Calculated properties

At the harmonic transition-state theory on rev-vdW-DF2 level, the reaction [CH3][N]1[SiH]2[N]([CH3])[C]12[CH3]* → cyclo[C(CH3)N(CH3)SiHN(CH3)]* on Ni/Si-terminated NiSi(010) (axes b < a < c) (remark: this method missed its lab check on barriers; it probably has a faster way to split; an earlier saddle may be higher; further bonds break past the saddle) shows a log₁₀ of the backward rate constant k_b (s⁻¹) at 300 °C of 12.3 and a log10 γ at 300 °C, γ = reaction probability per gas-surface collision of 0.0.

At the RPBE//rev-vdW-DF2 level, the reaction (CH3)2NNH2* → N(CH3)2* + NH2* on Ru(0001) precovered with 2.9 tmm per nm² (1.02 nm² cell, tmm: trimethylenemethane) (remark: the reactant is unbound in this method, so this means little) shows a reaction barrier measured from the adsorbed reactant of 0.83 eV.

At the PBEsol ΔSCF on r2SCAN+rVV10 geometries level, a Si atom (in C5H16NSi2; bonded to N and 2 C, and to Co of the surface) of reacted SiMe3(NHSiMe3) (split into C5H16NSi2 (on Co) and CH3 (on Co)) on bare (0001)-oriented cobalt surface (θ = 0.68 nm⁻²) (remark: its lab check passed, but had no case like this; other products may be lower) shows a Si 2p3/2 core-level binding energy (CLBE, Fermi-level reference, aligned to one measured peak) of 99.93 eV.

According to DFT (LDA), a (111) superlattice of perovskite SrTiO3 and BaZrO3 (2 and 2 cation planes in turn, stress-free, space group P1, pseudocubic axes a ≤ b ≤ c) (remark: not checked against measurements; functionals disagree on how polar it is; the cell is polar, so this may be a frozen ferroelectric's response; omits the quantum motion that keeps real SrTiO3 non-polar) has an ionic contribution to the polarization based on formal charges of 1.6 μC/cm2.

According to RPBE//rev-vdW-DF2, the reaction CHCN* → CH* + CN* on Al/Cu-terminated η2-CuAl(001) (axes b < c < a) has a reaction barrier measured from the adsorbed reactant of 2.14 eV.

According to B3LYP-D4/C-PCM, the second transition structure along the aqueous reaction pathway for water-induced Si–Ge scission in SiGe modeled as a Si(GeH3)(OH)2-GeH3 cluster (2 further explicit waters, in pure water, associative path; at this point: Si-Ge breaks) has a r(Si–Ge_leaving) of 3.338 Å and a magnitude of the imaginary frequency ν‡ of 117 cm^-1.

At the DLPNO-CCSD(T)/CBS//B3LYP-D4 plus ωB97M-V/SMD solvation level, Ge-N scission by HCl at an oxidized Ge nitride surface (aqueous, cluster model GeF3-NH2) (3 extra explicit H2O, [preassociated etchant] = 1 M, associative mechanism) (remark: this method missed its lab check; no saddle was found, so a constrained structure stands in for it) shows a relative Gibbs energy of TS1 (Ge-Cl formation, 25 °C, separated reactants taken as zero) of 31.2 kJ/mol.

According to r2SCAN-D4/SMD//B3LYP-D4 with no outer waters, the aqueous conversion of [WO2(C7H4O3)(OH)(H2O)]⁻ (distorted octahedral, singlet, ligand bound by 1 carboxyl O and 1 phenolic O) to [WO2(C7H4O3)(OH)]⁻ (trigonal bipyramidal, singlet, ligand bound by 1 carboxyl O and 1 phenolic O) (balanced by liquid water; ligand, in any protonation state: salicylate) (remark: not checked against measurements) has a standard Gibbs free energy change at 25 °C of 3.6 kJ/mol.

According to r2SCAN molecular dynamics, one impact of a neutral 25 eV Xe atom on Si(100)-2×1 fully covered by Cl-Si-Si-Cl dimers (incident along the surface normal, aim point 0.1 Å from the topmost Si, trajectory 0.75 Å from Cl (1.9 Å above the top) and 0.10 Å from a top Si, T = 0 K, depth measured down from the topmost host atom (negative above)) (remark: one trajectory, not a mean) has a projectile nearest-neighbour distance after 1.3 fs of 4.05 Å, a projectile nearest-neighbour distance after 11.6 fs of 3.44 Å, a projectile nearest-neighbour distance after 22.3 fs of 2.82 Å, a projectile nearest-neighbour distance after 33.4 fs of 2.30 Å, a projectile nearest-neighbour distance after 43.4 fs of 2.14 Å and a projectile nearest-neighbour distance after 46.2 fs of 2.18 Å.

At the RPBE//rev-vdW-DF2 level, the reaction Zr(cyclo[CCHCHCHCH])Cl3* → ZrCl3* + cyclo[CCHCHCHCH]* on Al-terminated D023-ZrAl3(110) (remark: this method puts whole depositions too far uphill) shows a ΔE_r (each adsorbed species calculated separately) of 0.67 eV.

According to DFT-PBEsol, Mn ad-cluster of 4 atoms on Ag(111) (before reaction with the surface) (remark: the same calculation in r2SCAN+rVV10 missed its lab check) has an energy difference between heaped or upright and flat-lying structures (former minus latter) of 0.63 eV.

According to PBEsol on HSE06 geometries, Y-site Fe (FeY) in cubic O3Y2 [No. 206] (charge +2, spin 3/2, on the Y site with 6 O at a mean 2.28 Å, about S6 symmetry, nucleus: Fe with 6 O at 1.94 Å, part of the defect and with the most spin) (remark: transition-metal guests' couplings missed their lab check; the orbital term is left out, and may be large) has a ⁵⁷Fe isotropic HFC constant of -14.1 MHz and an anisotropic ⁵⁷Fe hyperfine coupling constant b (A∥ = a + 2b) of 0.45 MHz.